Computed values

When SiHBr* → SiBr* + H* on the Si-terminated C54-TiSi2(111) surface is calculated with optB88-vdW//rev-vdW-DF2 (remark: the same calculation in rev-vdW-DF2 missed its lab check), the activation barrier from the adsorbed reactant is 0.63 eV. We ran HSE06 on r²SCAN+rVV10 geometries on orthorhombic antipolar ZrO2 (space group No. 61, Pbca) containing silicon on 6.25% of its cation sites (-2% biaxial strain relative to the polar phase's (001) plane, lowest-energy orientation for this phase, one Zr30Si2O64 SQS cell) (remark: not checked against measurements) and found that its highest filled level relative to the polar Pca21 film's (aligned at the anions) is 0.01 eV and its lowest empty level relative to the polar Pca21 film's (aligned at the anions) is -0.20 eV. When SiH3SiHSiH3 dissociation into SiH3SiH and SiH3 on the Si-terminated (011) surface of MnP-type RhSi (lattice axes b < a < c) is calculated with harmonic transition-state theory on RPBE//rev-vdW-DF2, the log10 of the backward rate constant in s⁻¹ (300 °C, per site at unit coverages) is 5.0. When a surface N atom (bonded to 2 Si, and to Hf of the adsorbate; accepting an H bond from N; 1.5 Å below the adsorbate-free surface's top heavy atom) beside reacted HfBr4 (split into Br3Hf (on N) and Br (on Si)) on amorphous Si3N4 with 4.3 NH2 and 4.3 NH per nm² (coverage 0.86 per nm²) is calculated with r²SCAN on r²SCAN+rVV10 geometries (remark: one small patch, and a learned potential made the glass; the surface is metastable, as it has a lower form; other products may be lower), the Bader charge of N (ground state) is -2.15 e and the Bader charge of N (with the core hole, counting its charge) is -1.64 e.